Q: What does RPBE//rev-vdW-DF2 give for MeCp-precovered Ir(111) (1.9 ligands/nm²) with adsorbed COOH (surface cell area 1.61 nm²) (remark: the same calculation in rev-vdW-DF2 missed its lab check on clean surfaces)?
A: The formation energy relative to H2O(g), CH4(g) and H2(g) is 2.11 eV.